Computed values

RbSbO$_3$ [#148]
functional: a learned potential, on slabs that it relaxed and DFT didn't
mean surface energy γ of the equilibrium morphology (slabs relaxed by ML force field, not by DFT): 0.46 J m⁻²
relative area of the predominant {hkl} family on the equilibrium crystal shape (ECS), from MLIP-optimized slabs without DFT reoptimization: 46 %
Wulff shape flatness (MLIP-relaxed slabs, no DFT relaxation): 2.14
elongation of the Wulff construction from slabs optimized with a machine learning interatomic potential but not with DFT: 1
ECS sphericity from MLFF-relaxed slabs without DFT relaxation: 0.84

Hf$_7$Nb$_2$N$_9$ [#225], neutral N vacancy (VN)
functional: DFT (r2SCAN)
total magnetic moment change ΔM upon vacancy formation: 0.00 μB

Y$_2$Mg$_2$B$_2$N$_5$Cl [#166]
functional: DFT (r2SCAN)
volumetric mass density: 3.51 g/cc
formation energy ΔE$_{cp}$ relative to the most competing phases: 42 meV/atom
atomisation energy per atom: 5.64 eV/atom

Na$_6$WN$_4$ [#137], neutral N vacancy (VN)
functional: DFT (r2SCAN)
total magnetic moment change ΔM upon vacancy formation: 1 μB

ordered Hg$_{0.5}$Zn$_{0.5}$Te$_{0.25}$Se$_{0.75}$(201) slab [#5]
functional: r2SCAN+rVV10
E$_{surf}$: 0.38 J m⁻²

Nd$_3$BeAlSe$_3$S$_4$ [#186]
functional: DD-r2SCANH
remark: 4f levels left out
DD-r²SCANH direct–fundamental gap difference E$_g$,dir − E$_g$: 0.18 eV

TlBa6Lu2Ta3O18 [C2/m]
functional: DFT (r2SCAN)
volumetric mass density: 8.24 g/cc
formation energy ΔE$_{cp}$ relative to the most competing phases: -1 meV/atom
atomisation energy per atom: 6.45 eV/atom

Sc$_3$ON$_2$ [#12]
functional: DFT (r2SCAN)
volumetric mass density: 4.41 g/cc
formation energy ΔE$_{cp}$ relative to the most competing phases: -6 meV/atom
atomisation energy per atom: 6.69 eV/atom
DOS at E$_F$: 0.20 per eV per atom

Al$_3$SbTe$_3$ [#4]
functional: r2SCAN+rVV10
E$_{form}$: -0.42 eV/atom

K$_2$Ni(CN)$_4$ [#14]
functional: DFT (r2SCAN)
atomic volume: 19.4 Å^3/atom

ordered MgTe$_{0.5}$Se$_{0.5}$ [#115]
functional: r2SCAN+rVV10
volumetric mass density: 3.59 g/cc
formation energy ΔE$_{cp}$ relative to the most competing phases: 32 meV/atom
atomisation energy per atom: 3.43 eV/atom

ordered Ga$_{0.5}$Al$_{0.5}$N [#26]
functional: hybrid DFT (HSE06)
E$_{form}$: -1.03 eV/atom

La$_3$BN$_3$ [#123]
functional: DFT (PBEsol)
E$_{form}$: -1.26 eV/atom

SiN2 [Pa-3]
functional: r2SCAN+rVV10
volumetric mass density: 4.27 g/cc
formation energy ΔE$_{cp}$ relative to the most competing phases: 326 meV/atom
atomisation energy per atom: 5.53 eV/atom

Nb$_3$Se$_2$(001) slab [#139]
functional: RPBE
E$_{ads}$(H) from RPBE: 0.67 eV
E$_{ads}$(Cl) from RPBE: 0.18 eV
DFT-RPBE ΔΔE_ads(H − Cl): 0.49 eV

Ba$_6$Ag$_5$(100) slab [#71]
functional: DFT (r2SCAN)
E$_{surf}$: 0.45 J m⁻²